Calculated properties

VPtSe4 (C2/m) by r2SCAN+rVV10 -> net moment 0.2 μB/atom
orthorhombic intermetallic NbRuCoAl (#47) by HSEsol -> net moment 0.3 μB/atom
tetragonal Fe2InSe2 (iron indium selenide) (#139) by DFT (PBEsol) -> net moment 1.1 μB/atom
trigonal intermetallic Fe5Pd (#164) by WC -> net moment 2.2 μB/atom
Cu2MnHfS4 (I-42m), +2% biaxial strain in the (010) plane, other dimensions held by r2SCAN+rVV10 -> net moment 0.0 μB/atom
cubic intermetallic HfRhCoGa (#216), +3.6% [110]/[001] shear strain by AM05 -> net moment 0.2 μB/atom
monoclinic AuCrTe2 (gold chromium telluride) (#8) by DFT (r2SCAN) (remark: not the ground state) -> net moment 0.0 μB/atom
Rb3MnO4 (I-42m), on the lattice of K3MnO4 by DFT (r2SCAN) -> net moment 0.2 μB/atom
monoclinic MnIrO4 (manganese iridium oxide) (#10), -2% biaxial strain parallel to (100) by mBEEF (remark: doubtful) -> net moment 0.3 μB/atom
monoclinic intermetallic MnRh2Pd6 (#12) by DFT (PBEsol) (remark: not the ground state) -> net moment 0.4 μB/atom
orthorhombic intermetallic HfCrNi6 (#25) by DFT (PBEsol) -> net moment 0.0 μB/atom
tetragonal intermetallic SnPtNi6 (#123) by DFT (PBEsol) -> net moment 0.2 μB/atom
orthorhombic Cs2CuMnI5Cl (#42), parallel spin configuration by BEEF-vdW -> net moment 0.4 μB/atom
tetragonal intermetallic CoAu7 (#139) by vdW-DF2 (remark: not the ground state) -> net moment 0.2 μB/atom
orthorhombic VS (vanadium(II) sulfide) (#63), same cell size and shape as VSe by DFT (LDA) -> net moment 0.0 μB/atom
rhombohedral CoGaB2O6 (#148), FM by DFT (PBEsol) -> net moment 0.4 μB/atom
bixbyite-type nickelic oxide by HISS -> net moment 0.4 μB/atom
monoclinic CeWO4 (cerium tungsten oxide) (#15) by DFT (PBEsol) -> net moment 0.2 μB/atom
ScMnPd4 (F-43m) by r2SCAN+rVV10 -> net moment 0.8 μB/atom
orthorhombic Co2PtSiGe (#38), 6 GPa by v2-sregTM -> net moment 0.0 μB/atom
trigonal Co2ScO6 (cobalt scandium oxide) (#162), same cell size and shape as Co2BiO6 by DFT (LDA) -> net moment 0.3 μB/atom
monoclinic Fe5Ge2 (iron germanide) (#12), FM by DFT (PBEsol) -> net moment 1.5 μB/atom
tetragonal intermetallic TiCo2Sn (#123), -1% biaxial strain parallel to (001) by DFT (PBEsol) -> net moment 0.3 μB/atom; vs experiment: unstrained TiCo2Sn (L2_1 Heusler, Fm-3m): saturation moment per atom = 0.5 μB
cubic intermetallic TiFe4Zn (#216), -0.8% biaxial strain parallel to (110) by mBEEF (remark: doubtful) -> net moment 1.1 μB/atom